DFT results

amorphous Ga-Zn oxide (Ga:Zn = 5:1), 12 Zn atoms, defect-free, quenched sample 8 / r2SCAN (remark: not checked against measurements; a learned potential made the glass) / initial-state Zn 1s core-level shift (CLS) from the mean binding energy of all Zn sites, averaged over the 9 with 4 O nearest neighbours: 0.00 eV / initial-state Zn 1s core-level shift (CLS) from the mean binding energy of all Zn sites, averaged over the 3 with 5 O nearest neighbours: -0.01 eV
non-crystalline Ga-Zn oxide of metal composition Ga:Zn = 1:1, 36 Zn atoms, non-defective cell, melt-quench realization 6 / r2SCAN (remark: not checked against measurements; a learned potential made the glass) / initial-state Zn 1s core-level shift (CLS) from the mean binding energy of all Zn sites, averaged over the 32 with 4 O nearest neighbours: -0.02 eV / initial-state Zn 1s core-level shift (CLS) from the mean binding energy of all Zn sites, averaged over the 3 with 5 O nearest neighbours: -0.06 eV